a vacancy of O at the 180° domain wall on (010) in polar orthorhombic (Pca21) HfO2, with the tetragonal pattern reversed and the polar layers in register, which is locally Pbca, at -2% biaxial strain across the polar axis, charge +2, defect at (0.25, 0.75, 0.25) of the non-polar parent's cell, 3-fold O site, one defect per 52 Å² of wall
functional: LDA on r2SCAN+rVV10 geometries
remark: not checked against measurements; uncorrected for its images' field, which can attract the wall
E$_{bind}$ (defect–wall, positive when attractive): -0.005 eV
magnitude of the defect energy difference between the two domains: 0.001 eV

reaction Si2H6* → 2 SiH3* on Co/Si-terminated CoSi(100) precovered with 13.7 Si per nm², simulation cell of 1.17 nm² in the surface plane
functional: RPBE//rev-vdW-DF2
E$_{TS}$ − E(separately adsorbed products): 2.71 eV
E$_{TS}$ − E(gas-phase reactant): 1.41 eV

clean β-Mo$_{2}$N (001) surface, ordered monolayer of the phosphonic acid C18H39O3P (R-PO(OH)2 → RPO3H* + ½ H2, R = octadecyl), 3.69 × 10¹⁴ molecules/cm², 2 per cell
functional: rev-vdW-DF2
remark: not checked against measurements; r2SCAN+rVV10's magnetism here may be an artefact; the uncoated surface has a lower, rebuilt form; protons moved, so the layer isn't quite the equation's product
average reaction energy per adsorbate (uncoated surface and gas as reference, negative = favourable): -4.58 eV
ΔE$_{rxn}$ per unit area (vs uncoated surface + gas, negative if exothermic): -16.9 eV/nm²

diamond cubic elemental silicon (Fd$\bar{3}$m), complex formed by substitutional sulfur and substitutional antimony, charge 0, spin 1/2, about C3v symmetry, nucleus: Si with 4 Si at 2.34 to 2.36 Å, 5.83 Å from the atom with the most spin, mean of 3 alike
functional: HSE
remark: the cell is far too small for this state; the isotropic part lacks core polarization
²⁹Si principal hyperfine coupling constant (smallest in magnitude): -19.5 MHz
²⁹Si principal hyperfine coupling constant (intermediate in magnitude): -19.7 MHz
largest-magnitude principal value of the ²⁹Si hyperfine tensor: -20.7 MHz

zinc-blende boron monophosphide, interstitial manganese atom, chemical potentials referenced to the elemental phases
functional: HSE
remark: a lower state may be missing; a hybrid suits this metal reservoir poorly; not checked against measurements
formation energy for E$_{F}$ in the middle of the band gap: 4.00 eV
ground-state defect charge for E$_{F}$ − E$_{V}$ = E$_{g}$/2: 1 e
E$_{form}$ at the VBM (q = +2): 2.79 eV
E$_{form}$ at the VBM (q = +1): 3.02 eV
E$_{form}$ at the VBM (q = 0): 4.02 eV
E$_{form}$ at the VBM (q = -1): 5.74 eV

loss of H⁺ and 2 H$_{2}$O from [Cd(C$_{4}$H$_{4}$O$_{6}$)(H$_{2}$O)$_{5}$] to form [Cd(C$_{4}$H$_{4}$O$_{6}$)(OH)(H$_{2}$O)$_{2}$]⁻ in water, ligand, in any protonation state: L-tartrate
functional: ωB97M-V/SMD//B3LYP-D4 with no outer waters and a literature proton hydration energy
remark: this method missed its lab check; the method's mean absolute error on like measurements is 4.1 log units
acid ionization constant (pK_a) at 25 °C: 8.8
standard reaction Gibbs energy at 25 °C: 50.3 kJ/mol

zinc-blende boron nitride, complex formed by a magnesium dopant on a boron site and a magnesium dopant on a boron site, charge 0, spin 1, about C2v symmetry, nucleus: B with 4 N at 1.50 to 1.63 Å, 3.44 Å from the atom with the most spin, mean of 2 alike
functional: r2SCAN on HSE06 geometries
remark: probably depends on the cell's size; in a test radical the isotropic part was over 25% off the all-electron value
isotropic ¹¹B hyperfine coupling constant: -5.42 MHz
dipolar hyperfine coupling T of ¹¹B (A∥ = a$_{iso}$ + 2T): 0.34 MHz

bare Ru(0001), ordered monolayer of the carboxylic acid C8H8O2 (R-COOH → RCOO* + ½ H2, R = benzyl), 4.54 molecules per nm², 2 per cell
functional: optB88-vdW on rev-vdW-DF2 geometries
remark: not checked against measurements; noisy by about 0.05 eV
surface work function prior to functionalisation: 5.32 eV

reaction Ni(dmap)2* → Ni(dmap)* + dmap* on Ni/Si-terminated NiSi(111) precovered with 10.4 O per nm², 1.54 nm² cell, dmap: 1-dimethylamino-2-propoxide
functional: optB88-vdW//rev-vdW-DF2
remark: the same calculation in rev-vdW-DF2 missed its lab check on clean surfaces' barriers; the surface itself rearranges; the layer rearranges into a lower form than its reference; the layer has a lower arrangement that the search missed; the barrier may be far too high, as the path may not begin at the reactant's lowest pose; counts from the reactant's rearranged layer; the top may be too high, as its layer is in a higher form than the reactant's; may include a further rebuilding of the surface; a lower path may have been missed
E$_{TS}$ − E(separately adsorbed products): 4.82 eV

wurtzite AlN (P63mc), Ca on Al's site next to S on N's site, charge 0, atom: S with 3 Al at 2.18 Å and 1 Ca at 2.47 Å, part of the defect
functional: r2SCAN ΔSCF
remark: such values missed their lab check, which had only other elements
S 2p core-level binding energy shift relative to substitutional S on the N site in charge state +1: -0.77 eV
initial-state S 2p binding-energy shift with respect to the S_N defect with charge +1: -0.79 eV
final-state screening term in ΔE$_{B}$(S 2p) relative to S_N(q = +1): 0.02 eV

a regular Al-O bond near the interface of SiO2 on the polar faces of Al0.25Ga0.75N, 0.1 Å into the amorphous SiO2 from interface 1, the metal face, (0001), of Al0.25Ga0.75N against SiO2, total charge 0, reaction: Al-O + H2 → Al-H + H-O
functional: HSE
remark: one path at one site in one model; the reactants have a lower arrangement; not checked against measurements
activation barrier in the forward direction: 0.54 eV
reaction energy ΔE$_{r}$ (E$_{FS}$ − E$_{IS}$): 0.42 eV

polar Pca2₁ phase of ZrO$_{2}$ with 3.12 cat.% Zn and compensating vacancies on 1.56% of O sites, Zr$_{31}$ZnO$_{63}$ SQS supercell, one configuration, matched to the polar phase's (001) plane at +2% biaxial strain, own lowest-energy orientation
functional: DFT-LDA
remark: not checked against measurements
computed E$_{g}$ (counting any defect levels): 3.45 eV

C on O's site with added H near the interface of amorphous Al2O3 on amorphous InGaZnO4, 1.2 Å into the amorphous InGaZnO4 from interface 1
functional: HISS
remark: one site in one model; shallow levels aren't counted; the passivant doesn't stay bonded at the defect; includes a wider rearrangement of the stack; its depth differs with its charge
thermodynamically stable charge state with E$_{F}$ at the valence band maximum of amorphous InGaZnO$_{4}$: 7 e
equilibrium charge state at E$_{F}$ = E$_{C}$ in a-InGaZnO$_{4}$: 5 e

amorphous In-Ga oxide (In:Ga = 1:2), O atom (bonded to 2 In and 1 Ga; 3.37 Å from the defect) at interstitial H (charge -1; as a hydroxyl; nearest metals Ga at 2.3 Å, Ga at 2.5 Å, Ga at 2.5 Å, Ga at 2.6 Å and In at 3.0 Å)
functional: HSE06 on r2SCAN geometries
remark: such values missed their lab check; a learned potential made the glass; metals trap two of the electrons, and in HSE06 such forms are almost never as stable as charge +1; includes a lasting rearrangement of the glass
¹⁷O C_Q: -2.55 MHz

antipolar o-Hf$_{0.5}$Zr$_{0.5}$O$_{2}$ (011) film (Pbca, freestanding, 12 cation layers thick), Miller indices referred to a 10.0 × 5.2 × 5.1 Å cell, alternating Hf and Zr planes, clean surface
functional: PBEsol on r2SCAN+rVV10 geometries
remark: not checked against measurements
surface energy γ (mean of both faces): 1.71 J/m²
total energy relative to the bulk m-phase (P21/c): 365.3 meV per cation
E(parent bulk) − E(monoclinic P21/c bulk): 40.9 meV per cation
abs(E$_{vac}$(top face) − E$_{vac}$(bottom face)): 0.11 eV

reaction SiH$_{2}$I$_{2}$* → SiH$_{2}$I* + I* on Si-terminated TaSi$_{2}$(10$\bar{1}$2) precovered with 6.5 I per nm², simulation cell of 1.53 nm² in the surface plane
functional: rev-vdW-DF2
remark: this method missed its lab check on clean surfaces' barriers; the barrier may be far too high, as the path may not begin at the reactant's lowest pose; the layer rearranges into a higher form than its reference, and a lower one may exist; the search may have missed a lower arrangement of the layer; any barrier to entering the layer is left out
E$_{TS}$ − E(gas-phase reactant): 1.75 eV

second transition state (TS2) in the mechanism by which HCl cleaves the Cd–Te bond of Cd(OH)(H$_{2}$O)$_{2}$-TeH (a cluster representing CdTe) in water, 3 further explicit waters, etchant at 1 mol/L, its parts already together, a path on which the metal first binds the new group; at this point: Cd-Te breaks
functional: B3LYP-D4/C-PCM
d(Cd–Te) for the bond to the leaving group: 3.736 Å
magnitude of the imaginary frequency ν‡: 58 cm^-1

carbon (Fd$\bar{3}$m), substitutional iron, charge -1, spin 1/2, about C3v symmetry, nucleus: C with 4 C at 1.54 to 1.55 Å, 3.04 Å from the atom with the most spin, mean of 3 alike
functional: PBEsol on HSE06 geometries
isotropic ¹³C hyperfine coupling constant: 7.08 MHz
¹³C anisotropic hyperfine parameter b (A∥ = a + 2b): 0.64 MHz
spin-up minus spin-down electron count in the atom's Voronoi cell: 0.003 electrons

zinc-blende cadmium(II) telluride, sulfur dopant on a tellurium site
functional: r2SCAN+rVV10 with HSE06 band edges
only thermodynamically stable charge state: 0.00 e

m-Hf$_{0.5}$Zr$_{0.5}$O$_{2}$ (space group P21/c) with substitutional Ta at 12.5% of cation sites and N at 6.25% of anion sites, fully relaxed Hf$_{14}$Zr$_{14}$Ta$_{4}$O$_{60}$N$_{4}$ supercell, one special quasi-random structure
functional: DFT-LDA
remark: not checked against measurements
total energy relative to the ferroelectric orthorhombic phase (Pca21): -57.4 meV per formula unit

O vacancy near the interfaces of HfO$_{2}$ over SiO$_{2}$ on Si(110), 0.5 Å into the amorphous SiO2 from interface 1, the upper (110) face of Si against SiO2, total charge 0, reaction: Si-Si + H2O → Si-OH + H-Si
functional: HISS + transition-state theory with a kT/h prefactor
remark: one path at one site in one model; more than one step, with one saddle converged; not checked against measurements
log10 k$_{f}$ (k$_{f}$ in s⁻¹, ZPE-corrected) at 125 °C: -27.8
log10 k$_{f}$ (k$_{f}$ in s⁻¹, ZPE-corrected) at 400 °C: -10.9
base-10 logarithm of the reverse rate constant (s⁻¹) including zero-point energy at 125 °C: -38.3
base-10 logarithm of the reverse rate constant (s⁻¹) including zero-point energy at 400 °C: -17.1

gas-phase intermediate on the protolysis route from PtF$_{6}$ + HCl to PtClF$_{5}$ + HF, triplet, whose only reacting bonds are the old Pt-F and the new H-F
functional: PW6B95-D3(BJ)//ωB97X-D3(BJ)
remark: not checked against measurements; strong spin-orbit coupling is left out
enthalpy relative to the separated reactants at 298 K: -67.3 kJ/mol

hexagonal lanthanum sesquioxide, complex formed by a fluorine dopant on an oxygen site and a vacant oxygen site, charge -1, spin 1, on the O site with 6 La at a mean 2.73 Å and the O site with 4 La at a mean 2.39 Å, about Cs symmetry, nucleus: La with 6 O at 2.38 to 2.85 Å, 3.68 Å from the atom with the most spin
functional: r2SCAN on HSE06 geometries
remark: hardly checked against measurements for such a metal; the orbital term is left out, and may be large; the isotropic part lacks core polarization
¹³⁹La isotropic hyperfine coupling constant: -5.47 MHz
axial component T of the ¹³⁹La A-tensor (A∥ = a$_{iso}$ + 2T): 3.53 MHz

7.5 Cl/nm² adsorbed on the initially bare 4H-SiC (11$\bar{2}$0) surface, reaction Cl(g) → Cl(surface), lateral cell area of 1.07 nm²
functional: rev-vdW-DF2//r2SCAN+rVV10
remark: r2SCAN+rVV10 missed its lab check on metals
mean reaction energy between zero coverage and this coverage: -3.49 eV